Calculations on Zn3NiTe5 (space group Pbam) with r²SCAN+rVV10 yield a density of 6.30 g/cm³, an energy above competing phases of 61 meV/atom, a cohesive energy of 2.87 eV/atom and a states at Fermi level of 0.16 per eV per atom.
Calculations on columbite-type V2CdO6 with DFT (r2SCAN) yield a density of 5.17 g/cm³, an energy above competing phases of 22 meV/atom and a cohesive energy of 5.33 eV/atom. When V2CdO6 (C2/m) is measured, the density is 4280 kg/m³.
With DFT (r2SCAN), we obtain for Ba2PtSiO6 (space group Pnma) a density of 6.50 g/cm³, an energy above competing phases of 45 meV/atom and a cohesive energy of 5.59 eV/atom.
Calculations on Na2TeI6 (space group P21/c, monoclinic) with r²SCAN+rVV10 yield a density of 4.65 g/cm³, an energy above competing phases of 12 meV/atom and a cohesive energy of 2.22 eV/atom.
Calculations on φ-Al10Mn3 with DFT (r2SCAN) yield a density of 3.75 g/cm³, a cohesive energy of 3.72 eV/atom and a states at Fermi level of 0.333 per eV per atom. In the lab, it shows a density of 3.708 g/cm³ (X-ray).
With DFT (r2SCAN), we obtain for LaAuGe (space group P63mc) a density of 9.45 g/cm³, an energy above competing phases of -44 meV/atom, a cohesive energy of 4.72 eV/atom and a states at Fermi level of 0.20 per eV per atom.
With r²SCAN+U, we obtain for GaCoGeO5 (space group Cc, monoclinic) a density of 6.25 g/cm³ and an energy above competing phases of 49 meV/atom.
With DFT (r2SCAN), we obtain for Ta2EuS6 (space group P-1, triclinic) a density of 5.54 g/cm³, an energy above competing phases of 12 meV/atom, a cohesive energy of 5.37 eV/atom and a states at Fermi level of 0.34 per eV per atom.
Calculations on Co2AlSi2 (space group P-3m1) with DFT (r2SCAN) yield a density of 5.55 g/cm³, an energy above competing phases of 31 meV/atom, a cohesive energy of 4.93 eV/atom and a states at Fermi level of 0.28 per eV per atom.
With r²SCAN+rVV10, we obtain for Sn3N2 (space group P-3m1, trigonal) (NSP calculation) a density of 7.03 g/cm³, a cohesive energy of 3.93 eV/atom and a states at Fermi level of 0.182 per eV per atom.
Calculations on Li2Si2O5·10H2O (space group Aea2, orthorhombic) with r²SCAN+rVV10 yield a density of 1.95 g/cm³, an energy above competing phases of 11 meV/atom and a cohesive energy of 4.09 eV/atom.
With r²SCAN+rVV10, we obtain for MoCoPd3P5 (space group P21) a density of 7.01 g/cm³, an energy above competing phases of 88 meV/atom, a cohesive energy of 4.68 eV/atom and a states at Fermi level of 0.29 per eV per atom.